a regular Si-Si bond with added F near the interface of SiO2 on Si(001) (model 2), 1.9 Å into the Si from interface 1 / DFT-HSE06 (remark: one site in one model; not checked against measurements) / passivation energy relative to F2 molecules (negative if exothermic) with the Fermi level at Si midgap -3.33 eV / energy of the passivation reaction consuming HF and liberating 1/2 H2, for a Fermi level in the middle of the Si gap (negative values exothermic) -0.43 eV